Computed values

HISS gives Te on O's site in monoclinic HfO2 (P21/c) (on the O site with 4 Hf neighbours at a mean 2.20 Å, net spin 0 μB at charge +4 and 1 μB at charge +3) (remark: it has rearranged away from the named sites; one charge is never the lowest (negative U); an unsure charge correction; from an extrapolated curve; such barriers missed their lab check, and real ones can be far lower) a classical capture barrier from the configuration-coordinate curves (electron capture at charge +4) of 0.66 eV.